Computed values

When the wurtzite polymorph of ZnO with S substituting for 8.33 of every 100 anions (stress-free, Zn48O44S4 cell) is calculated with r²SCAN (remark: not checked against measurements), the piezoelectrically stiffened longitudinal sound velocity along the c axis is 6.45 km s⁻¹.
When (Sr, Sn)-codoped w-GaN with Sr on 8.33% and Sn on 8.33% of cation sites (stress-free, one quasi-random Ga40Sr4Sn4N48 cell) is calculated with HSE (remark: not checked against measurements), the piezoelectrically stiffened longitudinal sound velocity along the c axis is 7.29 km s⁻¹.
When the wurtzite polymorph of Zn0.67Mg0.33O with Se substituting for 4.17 of every 100 anions (stress-free, one quasi-random Zn32Mg16O46Se2 cell) is calculated with GGA-PBEsol (remark: not checked against measurements), the piezoelectrically stiffened longitudinal sound velocity along the c axis is 6.49 km s⁻¹.
We ran HSE on wurtzite GaN with substitutional Ca on 18.8% of cations, charge-compensated by N vacancies on 6.25% of the N sublattice (stress-free, one quasi-random Ga39Ca9N45 cell) (remark: not checked against measurements) and found that its piezoelectrically stiffened longitudinal sound velocity along the c axis is 6.96 km s⁻¹.
We ran LDA on Ga-substituted wurtzite ZnO (cation-site fraction 12.5%) with compensating cation vacancies (cation-site fraction 6.25%) (stress-free, one quasi-random Zn39Ga6O48 cell) (remark: not checked against measurements) and found that its piezoelectrically stiffened longitudinal sound velocity along the c axis is 6.03 km s⁻¹.
We ran LDA on calcium-doped wurtzite Zn0.67Mg0.33O (16.7% of cation sites) (stress-free, one quasi-random Zn24Mg16Ca8O48 cell) (remark: not checked against measurements) and found that its piezoelectrically stiffened longitudinal sound velocity along the c axis is 6.44 km s⁻¹.
When cadmium-doped wurtzite ZnO (25% of cation sites) ((0001) film at 0% biaxial strain, one quasi-random Zn36Cd12O48 cell) is calculated with GGA-PBEsol (remark: not checked against measurements; the gap is narrow, which makes responses unsure), the piezoelectrically stiffened longitudinal sound velocity along the c axis is 5.71 km s⁻¹.
We ran HSE on the wurtzite polymorph of Al0.67Sc0.33N with As substituting for 8.33 of every 100 anions (stress-free, one quasi-random Al32Sc16N44As4 cell) and found that its piezoelectrically stiffened longitudinal sound velocity along the c axis is 8.79 km s⁻¹.